First-principles data

Formula, Symmetry, System, Functional, Volume [Å³/atom]
ordered Sc₀.₆In₀.₄N, I4/mmm, (001)-plane biaxial strain: +1.5%, DFT-PBE, 12.3